DD-RSH-CAM predicts that the point defect P_Cd in Mg3CdTe4 (magnesium cadmium telluride) (space group P-43m) (alloy with ordered site occupancies) (remark: spin-orbit coupling matters here, and is left out) has a trap level Et − Ev (2+/1+) of 0.52 eV, a trap depth Ec − Et (2+/1+) of 2.83 eV, a trap level Et − Ev (1-/2-) of 2.43 eV, a trap depth Ec − Et (1-/2-) of 0.93 eV, a trap level Et − Ev (2-/3-) of 2.89 eV and a trap depth Ec − Et (2-/3-) of 0.47 eV.
dielectric-dependent range-separated hybrid r²SCAN predicts that freestanding 2H-WSe2 (monolayer, 4% biaxial tensile strain) with one adsorbed F atom (remark: the same atoms are lower as another defect; such values missed their lab check) has a trap level Et − Ev (1+/0) of 0.60 eV, a donor ionization energy (1+/0) of 1.35 eV and a defect level ε(+1/0) with respect to the vacuum level of -5.24 eV.
r²SCAN with HSE06 band edges gives the point defect Pd_i in cubic CdS (space group F-43m) (remark: a lower state may be missing; less sure for a partly filled d or f shell) a trap level Et − Ev (1+/0) of 0.95 eV and a donor ionization energy (1+/0) of 1.15 eV.
HISS gives Au on Si's site in 3C-SiC (space group F-43m) (net spin 2 μB at charge +1 and 3 μB at charge 0) (remark: this method missed its lab check) a trap level Et − Ev (1+/0) of 0.68 eV and a donor ionization energy (1+/0) of 2.07 eV.
HSE06 gives Cu on Zn's site next to N on O's site in wurtzite ZnO (space group P63mc) (in its lowest form at each charge) (remark: not checked against measurements) an acceptor ionization energy (0/1-) of 1.53 eV, a rate of change with pressure of ET − EV for the (0/-1) level of 2 meV/GPa and a rate of change with pressure of EC − ET for the (0/-1) level of 15 meV/GPa.
HISS gives Al on Y's site in cubic Y2O3 (space group Ia-3) (on the Y site with 6 O neighbours at a mean 2.28 Å, net spin 0 μB at charge 0 and 1 μB at charge -1) (remark: this method missed its lab check) an acceptor ionization energy (0/1-) of 6.01 eV and a trap depth Ec − Et (0/1-) of 0.41 eV.
r²SCAN predicts that the Ca_Ga–P_N center in hexagonal GaN (overall spin moment 1 μB when the defect charge is 0, 0 μB when it is -1) (remark: the pair isn't bound at some charges; this method missed its lab check) has an acceptor ionization energy (0/1-) of 0.65 eV and a trap depth Ec − Et (0/1-) of 1.71 eV.
HSE06 predicts that the Sn_Hf–W_Hf center in baddeleyite-type HfO2 (most favourable atomic arrangement for each defect charge) (remark: its two charges lie on unlike sites or axes; not checked against measurements) has a trap level Et − Ev (1+/0) of 3.53 eV, a rate of change with pressure of ET − EV for the (+1/0) level of 7 meV/GPa and a rate of change with pressure of EC − ET for the (+1/0) level of -6 meV/GPa.
r²SCAN gives C on Si's site next to Hf on Si's site in β-Si3N4 (space group P63/m) (in its lowest form at each charge) (remark: its two charges lie on unlike sites or axes; not checked against measurements) a trap level Et − Ev (1+/0) of 0.19 eV, a rate of change with pressure of ET − EV for the (+1/0) level of -10 meV/GPa and a rate of change with pressure of EC − ET for the (+1/0) level of 25 meV/GPa.
HISS predicts that Au on Si's site next to interstitial Li in diamond cubic Si (space group Fd-3m) (net spin 1 μB at charge -1 and 0 μB at charge -2) (remark: this method missed its lab check) has a trap level Et − Ev (1-/2-) of 1.33 eV and a trap depth Ec − Et (1-/2-) of 0.09 eV.
DD-RSH-CAM predicts that the point defect Li_Zr in ZrO2 (zirconium oxide) (space group Pca2_1) has a trap level Et − Ev (2+/1+) of 1.66 eV, a trap depth Ec − Et (2+/1+) of 4.82 eV, a trap level Et − Ev (1+/1-) of 1.97 eV and a trap depth Ec − Et (1+/1-) of 4.51 eV.
r²SCAN with HSE06 band edges predicts that Zr on Si's site in HfSiO4 (space group I41/amd) (remark: less sure for a partly filled d or f shell; an unsure finite-size correction; the carriers may be the host's own; a charge may not be stable; the host's gap may be too narrow) has a trap level Et − Ev (2-/4-) of 6.94 eV and a trap depth Ec − Et (2-/4-) of 0.30 eV.
DD-RSH-CAM predicts that interstitial Ar in zinc-blende ZnS (space group F-43m) (remark: the carriers may be the host's own; a lower state may be missing; this method missed its lab check) has a trap level Et − Ev (2+/0) of 1.49 eV and a trap depth Ec − Et (2+/0) of 2.61 eV.
HSE06 gives the point defect Nb_Al in Al2SbAs (space group P-4m2) (alloy with ordered site occupancies) (remark: spin-orbit coupling matters here, and is left out; less sure for a partly filled d or f shell) a trap level Et − Ev (1+/0) of 0.29 eV and a donor ionization energy (1+/0) of 1.05 eV.
r²SCAN gives the point defect Pt_Ga in CuAu-I ordered InGaAs2 (space group P-4m2) (atomically ordered alloy, global-minimum geometry for each charge state q) (remark: the spin is unsure; not checked against measurements) a trap level Et − Ev (1+/0) of 0.05 eV, a rate of change with pressure of ET − EV for the (+1/0) level of -7 meV/GPa and a rate of change with pressure of EC − ET for the (+1/0) level of 103 meV/GPa.
HSE06 predicts that Si on B's site beside an adatom of H in free-standing monolayer h-BN (remark: the carrier is lower when delocalised; such values missed their lab check) has a trap level Et − Ev (1+/0) of -1.18 eV and a defect level ε(+1/0) with respect to the vacuum level of -7.75 eV.
DD-RSH-CAM gives Nb on Al's site in ScAl7N8 (space group Cm) (an ordered alloy, on the 2a site with 4 N neighbours at a mean 1.91 Å) (remark: less sure for a partly filled d or f shell; a charge may not be stable) a trap level Et − Ev (1-/2-) of 5.92 eV and a trap depth Ec − Et (1-/2-) of 0.08 eV.
DD-r²SCAN gives the Hf_Al–H_i center in 2H-AlN (most favourable atomic arrangement for each defect charge) (remark: the pair may not be bound; not checked against measurements) a trap level Et − Ev (2+/0) of 2.85 eV, a rate of change with pressure of ET − EV for the (+2/0) level of 3 meV/GPa and a rate of change with pressure of EC − ET for the (+2/0) level of 41 meV/GPa.
DD-RSH-CAM gives Nb on Ga's site in GaAl3P4 (space group P-43m) (an ordered alloy) (remark: less sure for a partly filled d or f shell; a charge may not be stable) an acceptor ionization energy (0/1-) of 2.46 eV and a trap depth Ec − Et (0/1-) of 0.00 eV.
HSE06 gives the point defect Ta_Al in sapphire (Al2O3) (overall spin moment 2 μB when the defect charge is 0, 3 μB when it is -1) an acceptor ionization energy (0/1-) of 6.75 eV and a trap depth Ec − Et (0/1-) of 1.37 eV.
DD-RSH-CAM gives the point defect Ag_Te in paratellurite (TeO2) (remark: less sure for a partly filled d or f shell; the host's gap may be too wide) a trap level Et − Ev (1+/2-) of 1.70 eV, a trap depth Ec − Et (1+/2-) of 3.27 eV, a trap level Et − Ev (2-/3-) of 2.15 eV and a trap depth Ec − Et (2-/3-) of 2.82 eV.
DD-RSH-CAM gives Ti on B's site in Al7BN8 (space group Cm) (an ordered alloy) (remark: less sure for a partly filled d or f shell; a charge may not be stable; the carriers may be the host's own; this method missed its lab check) a trap level Et − Ev (1-/3-) of 5.82 eV and a trap depth Ec − Et (1-/3-) of 0.08 eV.
HSE06 predicts that the Zr_Si–V_Si center in alpha-quartz SiO2 (spin magnetic moments of 0 and 1 μB in charge states -2 and -3, respectively, metastable in charge state -2) (remark: it has rearranged away from the named sites; the same atoms are lower as another defect; one charge is never the lowest (negative U); an unsure charge correction) has a trap level Et − Ev (2-/3-) of 4.80 eV and a trap depth Ec − Et (2-/3-) of 3.02 eV.
HSE06 gives Er on B's site in zinc-blende BP (space group F-43m) (remark: not converged with the cell's size; 4f levels left out) a trap level Et − Ev (1+/0) of 0.29 eV and a donor ionization energy (1+/0) of 1.67 eV.
DD-RSH-CAM gives interstitial B in 3R-MoS2 (space group R3m) (remark: a lower state may be missing; a charge may not be stable; this method missed its lab check) a trap level Et − Ev (1-/2-) of 1.26 eV and a trap depth Ec − Et (1-/2-) of 0.06 eV.
HSE06 predicts that N on O's site in hexagonal La2O3 (space group P-3m1) (net spin 0 μB at charge +1 and 1 μB at charge 0, in a metastable form at charge 0) (remark: one charge is never the lowest (negative U)) has a trap level Et − Ev (1+/0) of 4.32 eV and a donor ionization energy (1+/0) of 0.91 eV.
In the lab, Ge (Fd-3m) shows a defect level above the valence band of 0.16 eV (for Cd, double acceptor, second level). DD-r²SCAN gives the point defect Cd_Ge in diamond-cubic Ge (space group Fd-3m) (most favourable atomic arrangement for each defect charge) a trap level Et − Ev (1-/2-) of 0.24 eV, a rate of change with pressure of ET − EV for the (-1/-2) level of 9 meV/GPa and a rate of change with pressure of EC − ET for the (-1/-2) level of 39 meV/GPa.
r²SCAN gives the Zn_Ga–V_O center in beta-Ga2O3 (space group C2/m) (most favourable atomic arrangement for each defect charge) (remark: its two charges lie on unlike sites or axes; not checked against measurements) a trap level Et − Ev (1+/1-) of 2.23 eV, a rate of change with pressure of ET − EV for the (+1/-1) level of -13 meV/GPa and a rate of change with pressure of EC − ET for the (+1/-1) level of 58 meV/GPa.
HSE06 predicts that the point defect Ba_B in cubic BAs (space group F-43m) (remark: not checked against measurements) has an acceptor ionization energy (0/1-) of 0.98 eV and a trap depth Ec − Et (0/1-) of 0.85 eV.
r²SCAN with HSE06 band edges gives Ge on Sb's site in Al8SbAs7 (space group F-43m) (an ordered alloy) (remark: may be too deep; only probably shallow; this method missed its lab check) an acceptor ionization energy (0/1-) of 0.22 eV and a trap depth Ec − Et (0/1-) of 1.44 eV.
DD-RSH-CAM predicts that the point defect K_i in HfZrO4 (hafnium zirconium oxide) (space group P-1) (alloy with ordered site occupancies) (remark: a lower state may be missing; the carriers may be the host's own; this method missed its lab check) has a trap level Et − Ev (1+/0) of 5.54 eV and a donor ionization energy (1+/0) of 0.99 eV.
G₀W₀@r²SCAN + r²SCAN+rVV10 relaxation energies predicts that the point defect Bi_Se in GeAsSe (space group Pnna) (remark: spin-orbit coupling matters here, and is left out; not converged with the cell's size; not checked against measurements) has a trap level Et − Ev (1+/0) of 0.80 eV and an acceptor ionization energy (0/1-) of 1.57 eV.